First-principles data

compound  space group  case  functional  density of states within about 0.4 eV of the Fermi level [states/eV per atom]
Pt2Sn3  P63/mmc  Ni substituting for Sn (10-fold site), 5.56% Ni  PBEsol  0.396
A15 V3Ge  Pm-3n  -  r2SCAN  1.198
Ba2In5Ga3  P-4m2  neutral Ga interstitial, 30-atom cell  r2SCAN+SOC  0.293
Sc3ZnGa2  P-3m1  Sn substituting for Ga (site 2 of 3), 1 in 12  r2SCAN  0.520